trigonal ordered WS0.25Se1.75 in P3m1, -2.4% biaxial strain in the (0001) plane by DFT-PBE (remark: doubtful) → hole conductivity effective mass (directional harmonic mean) 0.689 m_e
hexagonal ordered Ge1.5Si1.5N4 in P-6 by DFT (r2SCAN) (remark: doubtful) → hole conductivity effective mass (directional harmonic mean) 4.994 m_e
Sr2CaMoO6 in Fm-3m by GLLB-SC (remark: doubtful) → hole conductivity effective mass (directional harmonic mean) 1.992 m_e
trigonal ordered Sn0.5Si0.5C in P3m1, -3% uniaxial strain along [0001], other dimensions held by PW91 → hole conductivity effective mass (directional harmonic mean) 0.565 m_e
hexagonal Ba2H3NO6 in P-62m, +2% uniaxial strain along [0001] by PBE+D3(BJ) (remark: doubtful) → hole conductivity effective mass (directional harmonic mean) 1.529 m_e
GeSi3O8 in Cmmm by DFT-PBE → hole conductivity effective mass (directional harmonic mean) 1.277 m_e
tetragonal BaAl2TiO6 in P4/mmm, on the lattice of BaAl2HfO6 by DFT (r2SCAN) → hole conductivity effective mass (directional harmonic mean) 1.896 m_e
GaTe, isolated sheet by DFT-PBE → hole conductivity effective mass (directional harmonic mean) 1.781 m_e
tetragonal KMgSb in P4/nmm by DFT (LDA) (remark: doubtful) → hole conductivity effective mass (directional harmonic mean) 0.502 m_e
rocksalt SrSe in Fm-3m, +1% biaxial strain in the (001) plane by GLLB-SC → hole conductivity effective mass (directional harmonic mean) 0.529 m_e
monoclinic Ag2GaAlO4 in C2/m, at 15 GPa by mBJ (remark: doubtful) → hole conductivity effective mass (directional harmonic mean) 1.296 m_e
rhombohedral CdSnO3 in R32, +1.6% biaxial strain in the (11-20) plane by DFT-PBE (remark: doubtful) → hole conductivity effective mass (directional harmonic mean) 1.570 m_e
hexagonal BaBPF10 in P-62m by DFT-PBE (remark: doubtful) → hole conductivity effective mass (directional harmonic mean) 7.382 m_e
trigonal ordered Hg0.5Zn0.5S in P3m1 by DFT (LDA) → hole conductivity effective mass (directional harmonic mean) 0.145 m_e
ferroelectric orthorhombic ZrO2, +1% biaxial strain in the (100) plane by DFT-PBEsol → hole conductivity effective mass (directional harmonic mean) 1.856 m_e, E(ε) − E(0) 2.652 meV atom⁻¹, average in-plane stress (tensile positive) 4.096 GPa
monoclinic InGa2Al2As5 in Cm, +2% uniaxial strain along [010], other dimensions held by DFT-PBE → hole conductivity effective mass (directional harmonic mean) 0.089 m_e, E(ε) − E(0) 3.365 meV atom⁻¹, uniaxial stress σ (positive in tension) 2.202 GPa
CuI in P3m1, -1% biaxial strain in the (0001) plane by PBE+D3 → hole conductivity effective mass (directional harmonic mean) 0.683 m_e; vs experiment: unstrained CuI (γ, F-43m): hole mass 1.4 m_e
ScGaAl2N4 in P4/mmm by AM05 → hole conductivity effective mass (directional harmonic mean) 0.298 m_e
orthorhombic Ge2SnO4 in Pbam by DFT-PBEsol → hole conductivity effective mass (directional harmonic mean) 1.074 m_e
rhombohedral Sc5Ga2N7 in R-3m, +0.5% biaxial strain in the (0001) plane by DFT-PBE → hole conductivity effective mass (directional harmonic mean) 0.652 m_e, E(ε) − E(0) 0.727 meV atom⁻¹, average in-plane stress (tensile positive) 2.327 GPa
rhombohedral InGa3AlN5 in R3m by DFT-PBE → hole conductivity effective mass (directional harmonic mean) 0.513 m_e
orthorhombic Na2PtO2 in Immm, -2.4% biaxial strain in the (001) plane by DFT (LDA) → hole conductivity effective mass (directional harmonic mean) 2.263 m_e, E(ε) − E(0) 9.521 meV atom⁻¹, average in-plane stress (tensile positive) -4.997 GPa
monoclinic GaAlO3 in Cm, +0.75% biaxial strain in the (100) plane by DFT-PBEsol → hole conductivity effective mass (directional harmonic mean) 3.382 m_e, E(ε) − E(0) 0.847 meV atom⁻¹, average in-plane stress (tensile positive) 1.984 GPa
rocksalt KBr, at 3 GPa by DFT (LDA) → hole conductivity effective mass (directional harmonic mean) 0.927 m_e